1. Al3Rh2Ni (P-3m1, No. 164): r2SCAN meta-GGA ρ0λ along c 9.532 10⁻¹⁶ Ω m²
2. Cu4Na2K2Te3Se (Cm, No. 8): r2SCAN meta-GGA V/N 25 Å^3/atom
3. SiSSe (Ima2, No. 46): DFT-LDA (remark: doubtful: it relaxed to a cell whose proportions differ from the given one's by over 8%) V/N 25 Å^3/atom
4. PbCs2Br2ClI (I4mm, No. 107): PET-OMAD-S (machine-learned potential) V/N 44 Å^3/atom
5. Ir2SrO6 (P-31m, No. 162), under +3.6% shear between [11-20] and [1-100]: r2SCAN meta-GGA (remark: doubtful) strain energy Es 2.284 meV atom⁻¹, σ_shear 1.457 GPa
6. Bi2AgBa2Li (P-6m2, No. 187): HSE06 hybrid DFT calculated band gap 0.4 eV
7. RhNiLa2Ge6 (Amm2, No. 38): GAM electronic DOS in a window of about ±0.4 eV centered on the Fermi energy 0.393 states/eV per atom
8. AlCuRu2 (Fm-3m, No. 225): PET-OMat-S (machine-learned potential) (remark: without LO-TO splitting) highest phonon wavenumber at q = 0 (without LO–TO splitting) 316 cm^-1
9. Sc2InN3 (I4/mmm), at 20 GPa: HSE06 hybrid DFT calculated band gap 1.4 eV
10. Ti2InSi (P4/mmm): MS1 (remark: doubtful) Fermi velocity averaged over the Fermi surface 3.756 10⁵ m/s
11. Bi2MgO6 (P-31m, No. 162): r2SCAN0 calculated min. direct gap 3.145 eV [measured: Bi2MgO6 (trirutile, P42/mnm): band gap 1.61 eV]
12. Ca3BN3 (P4/mmm, No. 123): MACE-MPA-0 (machine-learned potential) softest optical mode frequency at q = 0 (negative if unstable) 108.6 cm^-1
13. Zr2GeS5Te (Cm, No. 8): rVV10 bulk modulus K 29 GPa
14. BiCuPdO (P4/nmm, No. 129): MACE-MPA-0 (machine-learned potential) formation enthalpy -0.4 eV per atom
15. ScCdNi4 (F-43m), +2% uniaxial strain along [001]: r2SCAN meta-GGA ρ 8.181 g/cc, average nearest-neighbor distance 2.527 Å, minimum first-shell distance around Ni 2.384 Å, longest Ni–X distance (X = first-shell neighbor) 2.435 Å, mean strain normal to the load axis -0.624 %
16. SnInAu (F-43m, No. 216): N12 V/N 24 Å^3/atom